DFT results

TiTaNbN3 [Imm2], +1.2% biaxial strain in the (010) plane
functional: r²SCAN
density of states within about 0.2 eV of the Fermi level: 0.352 states/eV per atom
energy relative to the unstrained cell: 5.313 meV/atom
mean in-plane stress, positive in tension: 7.219 GPa

epsilon-Fe, +2.25% biaxial strain in the (10-10) plane, other dimensions held
functional: GGA-PBE
remark: doubtful
density of states within about 0.2 eV of the Fermi level: 1.386 states/eV per atom
mean Fermi velocity: 3.380 10⁵ m/s
energy relative to the unstrained cell: 20.98 meV/atom
mean in-plane stress, positive in tension: 14.17 GPa

HfSeTe [P-6m2]
functional: DFT-LDA
density of states within about 0.2 eV of the Fermi level: 0.306 states/eV per atom

TaWSe4, free-standing 2D crystal
functional: WC
density of states within about 0.2 eV of the Fermi level: 0.523 states/eV per atom

CdCu [#38]
functional: WC
density of states within about 0.2 eV of the Fermi level: 0.321 states/eV per atom
mean Fermi velocity: 12.22 10⁵ m/s

Ni3Zn2Al [P4/mmm]
functional: GGA-PBE
density of states within about 0.2 eV of the Fermi level: 0.486 states/eV per atom

WMo [#65], -3.6% biaxial strain in the (001) plane, other dimensions held
functional: WC
density of states within about 0.2 eV of the Fermi level: 0.537 states/eV per atom
energy relative to the unstrained cell: 97.12 meV/atom
mean in-plane stress, positive in tension: -29.81 GPa

GeNbCSn [R3m]
functional: rev-vdW-DF2
density of states within about 0.2 eV of the Fermi level: 0.471 states/eV per atom
mean Fermi velocity: 6.317 10⁵ m/s

ZrMoGeSi3 [#38]
functional: DFT-LDA
density of states within about 0.2 eV of the Fermi level: 0.403 states/eV per atom

NbWS2Se2, free-standing 2D crystal
functional: GGA-PBE
density of states within about 0.2 eV of the Fermi level: 0.519 states/eV per atom

MoSnS3Se [#156]
functional: DFT-LDA
remark: doubtful
density of states within about 0.2 eV of the Fermi level: 0.235 states/eV per atom

B2 TiCu [Pm-3m], started as P4/mmm
functional: GGA-PBE
density of states within about 0.2 eV of the Fermi level: 1.923 states/eV per atom
mean Fermi velocity: 1.927 10⁵ m/s
energy relative to the P-6m2 structure: -139.4 meV/atom

TiReTe4 [#187]
functional: r²SCAN
density of states within about 0.2 eV of the Fermi level: 0.617 states/eV per atom

Cu2ZrP2 [#164], -1.2% uniaxial strain along [0001]
functional: GGA-PBE
density of states within about 0.2 eV of the Fermi level: 0.136 states/eV per atom

CoNiZnSn [P4mm]
functional: GGA-PBE
density of states within about 0.2 eV of the Fermi level: 0.524 states/eV per atom
spin polarisation near the Fermi level: 6.37 %
largest spin moment on one atom: 0.728 μB

AlMoN2 [#164]
functional: PBE+SOC
density of states within about 0.2 eV of the Fermi level: 0.280 states/eV per atom
mean Fermi velocity: 6.496 10⁵ m/s

Ti2CoCu [#123]
functional: r²SCAN
density of states within about 0.2 eV of the Fermi level: 0.689 states/eV per atom
mean Fermi velocity: 3.301 10⁵ m/s
largest spin moment on one atom: 1.346 μB

CdGeP2 [#160], +3% biaxial strain in the (0001) plane, other dimensions held
functional: DFT-LDA
density of states within about 0.2 eV of the Fermi level: 0.260 states/eV per atom
energy relative to the unstrained cell: 18.53 meV/atom
mean in-plane stress, positive in tension: 4.202 GPa

BeNi [Pm-3m]
functional: r²SCAN
density of states within about 0.2 eV of the Fermi level: 0.452 states/eV per atom
mean Fermi velocity: 4.510 10⁵ m/s

MoRe3 [Pmm2]
functional: GGA-PBE
density of states within about 0.2 eV of the Fermi level: 1.072 states/eV per atom
mean Fermi velocity: 3.976 10⁵ m/s

WCrB8 [#12]
functional: GGA-PBEsol
density of states within about 0.2 eV of the Fermi level: 0.109 states/eV per atom

WMoN2 [#194], -1.5% biaxial strain in the (0001) plane
functional: rSCAN
density of states within about 0.2 eV of the Fermi level: 0.305 states/eV per atom

NiAgGa2 [#38]
functional: GGA-PBE
density of states within about 0.2 eV of the Fermi level: 0.423 states/eV per atom
mean Fermi velocity: 6.927 10⁵ m/s

ZrCo2 [#227]
functional: GGA-PBE
density of states within about 0.2 eV of the Fermi level: 1.174 states/eV per atom